formula, space group, system, theory, remark, specific surface energy [J m-2]
Ag5La4Sr(110) surface, "P4/mmm, no. 123", 10.7 Å thick, AM05, doubtful: it includes the strain energy of another functional's geometry, 0.86
AuRbSeS2(110) surface, "C2/c, no. 15", 10.9 Å thick, PET-MAD-S 1.6+D3(BJ) (machine-learned potential), -, 0.29
La2CaP(11-20) surface, "R-3m, no. 166", 4.0 Å thick, PET-OMat-S (machine-learned potential), -, 0.70
AlNi4Fe(100) surface, "C2/m, no. 12", 7.6 Å thick, HSE06, doubtful: it includes the strain energy of another functional's geometry, 1.91
ZnCd2SSe2(11-20) surface, "P3m1, no. 156", 4.1 Å thick, r2SCAN, -, 0.32
CaCuZnAl, R3m, "(11-20) surface, 6.4 Å film", r2SCAN+D3(BJ), doubtful: it includes the strain energy of another functional's geometry, 1.31
Cd2MgSe3(010) surface, "Imm2, no. 44", 6.4 Å thick, HSE06, -, 0.36
Pt7MnSi2(100) surface, "I4/mmm, no. 139", 5.9 Å thick, r2SCAN, not the ground state, 1.93
Ni2LaSbN(100) surface, "Cmcm, no. 63", 5.6 Å thick, HSE06, doubtful: it includes the strain energy of another functional's geometry, 1.41
SrCoGe2O6, C2/c, "(001) surface, 10.5 Å film", PET-OMat-S (machine-learned potential), -, 0.81
AuInSn, F-43m, "(110) surface, 11.7 Å film", HSE06, doubtful: it includes the strain energy of another functional's geometry, 0.56
AuRh2Y2(101) surface, "P4/mbm, no. 127", 10.1 Å thick, PBEsol, -, 1.50
CoHfSi(001) surface, "Pnma, no. 62", 7.0 Å thick, r2SCAN, -, 2.85
Cu2CaGeSe4(100) surface, "I-42m, no. 121", 15.2 Å thick, r2SCAN+rVV10+SOC, doubtful: it includes the strain energy of another functional's geometry, 0.78
SnInMg2Sr(100) surface, "I4mm, no. 107", 4.7 Å thick, AM05, doubtful: it includes the strain energy of another functional's geometry, 0.81
PtMgBaGe2(100) surface, "I-4m2, no. 119", 6.6 Å thick, SevenNet-0 (machine-learned potential), -, 0.56
SnSTe(110) surface, "Imma, no. 74", 11.1 Å thick, SCAN+rVV10, doubtful: it includes the strain energy of another functional's geometry, 0.34
LaSb2(100) surface, "P4/nmm, no. 129", 13.6 Å thick, PBEsol, -, 0.50
MgPd8, I4/mmm, "(110) surface, 11.7 Å film", PET-OMat-S (machine-learned potential), -, 1.42
SnAuSb2(110) surface, "I-42d, no. 122", 9.0 Å thick, PBEsol+D3(BJ), doubtful: it includes the strain energy of another functional's geometry, 0.68
RhV4(001) surface, "C2/m, no. 12", 10.5 Å thick, HSE06, doubtful: it includes the strain energy of another functional's geometry, 3.05
MgCd3ZnTe5, R3m, "(11-20) surface, 9.0 Å film", LDA, doubtful: it includes the strain energy of another functional's geometry, 0.40
ordered Mg0.2Cd0.8Se(010) surface, "Cm, no. 8", 6.4 Å thick, r2SCAN, -, 0.43
TiKPSe5(001) surface, "C2/m, no. 12", 13.1 Å thick, r2SCAN, -, 0.07
CuAu5(010) surface, "Amm2, no. 38", 4.3 Å thick, EAM (force field), -, 1.22
Zn3Ta(0001) surface, "P6_3/mmc, no. 194", 11.1 Å thick, r2SCAN, -, 1.93
Ca2SiS4(001) surface, "Fddd, no. 70", 11.2 Å thick, N12, doubtful: it includes the strain energy of another functional's geometry, 0.35
MoV10(100) surface, "C2/m, no. 12", 15.9 Å thick, PBEsol, -, 2.98
AuHfN(100) surface, "I4/mmm, no. 139", 7.7 Å thick, r2SCAN, -, 1.59
La2Pd6B, R-3m, "(0001) surface, 10.3 Å film", SevenNet-0 (machine-learned potential), doubtful, 0.73
BaZn2AlGe, I4mm, "(100) surface, 13.3 Å film", OFR2, doubtful: it includes the strain energy of another functional's geometry, 0.85
δ-Pd2Al3, P-3m1, "(11-20) surface, 4.2 Å film", r2SCAN+D3(BJ), -, 1.76